First-principles data

crystal, symmetry, system, theory, remark, result
ZnBe3P2N6, P1, -, DFT-r2SCAN, -, mean atomic volume 8.4 Å³ per atom
cadmium iron telluride (CdFe2Te4), Pc, -, DFT-r2SCAN, -, calculated electronic band gap 0.52 eV
calcium iron oxide (CaFe6O10), P-1, (0 1 0) surface plane, r2SCAN+U, may be polar, γ_surf 1.31 J/m2
intermetallic Mn9Ga5Al2, P4/mmm, -, DFT-r2SCAN, -, maximum local moment m_max 3.85 μB; saturation magnetization 0.00 T; absolute spin polarisation at the Fermi level 0.00 %; energy by which FM order is favored over the best competing order -73 meV per magnetic atom